We ran r²SCAN on Zr6Sb2Se in P-62m and found that its net magnetic moment μ is 0.00 μB per atom.

We ran HSE06 on NaLi₂H₃ in C2/m and found that its theoretical band gap is 4.74 eV.

We ran r²SCAN on KNaTeS₂ in Pmn2₁ and found that its theoretical Eg (direct) is 1.19 eV.

When BaPtIn2 in Cmcm is calculated with r2SCAN, from the optical spectrum, the Drude plasma frequency is 3.78 eV.